Simulation summary

* MoP (space group P-6m2), Sn on P's site, rich limits set by the pure elements or spontaneous vacancies, ignoring other compounds: r2SCAN meta-GGA (remark: not checked against measurements) solution energy of Sn under Mo-rich conditions, relative to bulk Sn 1.74 eV, solution energy of Sn under P-rich conditions, relative to bulk Sn 3.15 eV
* gas-phase reaction WBr4F + HF → WBr3F2 + HBr: ωB97X-D3(BJ) ΔSr(T = 298 K, P = 1 bar) 5.3 J/(mol K), ΣZPE(products) − ΣZPE(reactants) -4.4 kJ/mol
* the gas-phase ligand exchange GaH(C2H5)2 + SiH4 → GaH2(C2H5) + SiH3CH2CH3: ωB97M-V//ωB97X-D3(BJ) (remark: not checked against measurements) reaction enthalpy ΔHr (298 K) -12.7 kJ/mol, ΔrG(100 °C, 1 bar) -22.3 kJ/mol, ΔrG(200 °C, 1 bar) -25.6 kJ/mol, ΔrG(300 °C, 1 bar) -29.0 kJ/mol, ΔrG(400 °C, 1 bar) -32.6 kJ/mol
* bare β-Ga2O3 (010) surface, surface Ga atom (bonded to H and 3 O; level with the adsorbate-free surface's top heavy atom) beside reacted trisilylamine (split into H8NSi3 (on Ga and O) and H (on Ga)), areal coverage of 0.73 per square nanometer: PBEsol ΔSCF on r²SCAN+rVV10 geometries (remark: its lab check passed, but had no case like this; the surface is metastable, as it has a lower form; other products may be lower) Ga 2p3/2 binding energy shift relative to the substrate peak 0.18 eV
* m-ZrO2, vanadium incorporated on the Zr sublattice, charge -2, spin 3/2, about C1 symmetry, nucleus: V with 6 O at 2.05 to 2.30 Å, part of the defect and with the most spin: r²SCAN on HSE06 geometries (remark: not checked against measurements) eQV_zz/h (⁵¹V) 0.98 MHz
* amorphous InGaO_x (In/Ga = 1/5), O atom (neighbours Ga at 1.83 Å (which has 4 O), Ga at 1.86 Å (4 O), Ga at 1.93 Å (4 O); 2.45 Å from the defect) at interstitial H (charge -1; as H on metal; nearest metals Ga at 1.7 Å, Ga at 1.8 Å, Ga at 2.7 Å, Ga at 3.2 Å and Ga at 3.2 Å): LAK on r²SCAN geometries (remark: such values missed their lab check; a learned potential made the glass; usually not the lowest form at this charge) ¹⁷O quadrupolar coupling constant C_Q 5.16 MHz, EFG asymmetry parameter η 0.69
* NH3 on O-precovered Rh(111) (11.9 O/nm²), surface cell area 1.01 nm²: rev-vdW-DF2 (remark: this method missed its lab check on clean surfaces) E_ads (negative if bound) -1.44 eV, adsorption energy difference from the bare surface (positive if weaker) -0.30 eV
* aqueous [TeOCl(OH)2(H2O)]⁻, distorted square pyramidal, singlet: ωB97M-V/SMD//B3LYP-D4 with no outer waters WBI(Te–Cl) 0.24, tellurium–oxo Wiberg bond order (WBO) 1.11, min. Te–O(hydroxo) Wiberg bond order (WBO) 0.60, Te–OH Wiberg bond order (highest value) 0.66, Wiberg bond index (WBI) of the Te–water bond 0.07
* clean Mo(110), band of the C-C stretch of CH bonded to two C, Mo and Pt (mixed with the bend of CH bonded to two C and three Mo; skeletal bend at CH bonded to two C and three Mo; the lower in wavenumber of 2 such; one mode per cell) at the reacting site after the step Pt(MeCp)Me3 → Pt(MeCp)Me2* + Me*, cell area 1.1 nm²: DFT (PBEsol) (remark: other bonds also changed, which the equation doesn't show; the product may have lower forms) mean bond length ⟨r⟩ of the stretching bonds 1.570 Å
* the gas-phase ligand exchange WH2(O)Cl2 + BH3 → WH3(O)Cl + BH2Cl: collision-limit rate theory on ωB97M-V//ωB97X-D3(BJ) (remark: not checked against measurements; no saddle was found, and the real rate may be far lower) upper bound on log10 k_HPL at 100 °C (k in cm³/molecule/s) -9.3, upper bound on log10 k_HPL at 200 °C (k in cm³/molecule/s) -9.2, upper bound on log10 k_HPL at 300 °C (k in cm³/molecule/s) -9.2, upper bound on log10 k_HPL at 400 °C (k in cm³/molecule/s) -9.2
* layered hexagonal GaN co-doped with 4.17 cat% Be and 4.17 cat% Sn, held flat, cell and ions relaxed to zero stress, single Ga44Be2Sn2N48 SQS cell: r2SCAN meta-GGA (remark: not checked against measurements) E − Ewz 469.0 meV per formula unit
* single H-WTe2 sheet lying on a polar single sheet of CuInP2S6, √3×√3 on 1×1 cells, rotated by 30°, the polar layer strained to fit, the polar layer's dipole away from H-WTe2, which lies on its side without the Cu: optB86b-vdW (remark: not checked against measurements) electrostatic potential jump across the slab, top minus bottom vacuum -0.300 V